Simulation summary

| formula | symmetry | method | result |
|---|---|---|---|
| laitakarite (Bi4Se2S) | - | DFT-LDA | elastic constant C33 54.71 GPa; elastic constant C44 33.19 GPa; Poisson's ratio (Hill average) 0.281 |
| Cd5STe4 | I-4m2 | GGA-PBEsol | elastic constant C33 53.43 GPa; elastic constant C44 20.19 GPa; Poisson's ratio (Hill average) 0.354; longitudinal speed of sound in a polycrystal 3.349 km/s; transverse speed of sound in a polycrystal 1.593 km/s; elastic Debye temperature 167.8 K |